We ran rev-vdW-DF2 on r2SCAN+rVV10 geometries on one N2 molecule in amorphous phase of TiO2 (at one cell's bottleneck, in a ring of 7 Ti and 7 O atoms, centred 0.75 Å from the nearest atom of the undisturbed glass, closest contact N to O 2.07 Å) (remark: not checked against measurements; a learned potential made the glass; bonds of the glass change; a lower path may be missing) and found that its energy barrier for permeation from the gas phase to the highest saddle point on the most favourable path through the glass is 4.11 eV and its diffusion barrier (highest point on the lowest-barrier path through the glass, relative to the lowest-energy site) is 2.80 eV. We ran r2SCAN+rVV10 on one Kr atom in amorphous phase of ZrSiO4 (at the migration bottleneck of one glass model, centred 1.65 Å from the nearest atom before gas insertion, tightest contact 2.58 Å from guest Kr to host O) (remark: not checked against measurements; a learned potential made the glass; bonds of the glass change; what the saddle joins is unconfirmed) and found that its energy barrier for permeation from the gas phase to the highest saddle point on the most favourable path through the glass is 3.68 eV, its diffusion barrier (highest point on the lowest-barrier path through the glass, relative to the lowest-energy site) is 3.70 eV and its ZPVE contribution to the permeation energy barrier is 0.02 eV. We ran r2SCAN on r2SCAN+rVV10 geometries on one H2 molecule in amorphous phase of As2Se3 (at the migration bottleneck of one glass model, centred 1.52 Å from the nearest atom before gas insertion, tightest contact 2.63 Å from guest H to host Se) (remark: not checked against measurements; a learned potential made the glass) and found that its energy barrier for permeation from the gas phase to the highest saddle point on the most favourable path through the glass is 0.38 eV and its diffusion barrier (highest point on the lowest-barrier path through the glass, relative to the lowest-energy site) is 0.39 eV. We ran r2SCAN on r2SCAN+rVV10 geometries on one H2 molecule in amorphous phase of Sc2O3 (at one cell's bottleneck, in a ring of 4 Sc and 4 O atoms, centred 1.4 Å from the nearest atom of the undisturbed glass, closest contact H to O 1.59 Å) (remark: not checked against measurements; a learned potential made the glass; bonds of the glass change; for the intact gas, which may also react with the glass; a lower path may be missing) and found that its energy barrier for permeation from the gas phase to the highest saddle point on the most favourable path through the glass is 2.15 eV and its diffusion barrier (highest point on the lowest-barrier path through the glass, relative to the lowest-energy site) is 1.88 eV.